First-principles data

Within rev-vdW-DF2, SiCl2OCH(CH3)2 adsorbed on Si/Ti-terminated Ti5Si3(0001) (remark: the program warned about an electronic state) is found to have a Si-Cl bond length within the adsorbate of 2.14 Å.